Simulation summary

## interfacial N dangling bond backed by two Al and one Ga, with H added, in Si3N4 on the polar faces of Al0.25Ga0.75N, N-face Al0.25Ga0.75N(000-1)/Si3N4, interface no. 2, 1.0 Å on the Al0.25Ga0.75N side
HSE06 hybrid DFT results
remark: one site in one model; a lower structure may be missing; not checked against measurements
H passivation (binding) energy vs. interstitial H at 5.8 Å depth in Al0.25Ga0.75N, EF − E_VBM = 0 in Al0.25Ga0.75N, positive if bound: 0.80 eV
binding energy of H (positive for bound) referenced to the H interstitial 5.8 Å deep in Al0.25Ga0.75N, EF at midgap of Al0.25Ga0.75N: 2.24 eV
binding energy (positive if bound) relative to interstitial H 5.8 Å into the Al0.25Ga0.75N, Fermi level at the CBM of Al0.25Ga0.75N: 1.32 eV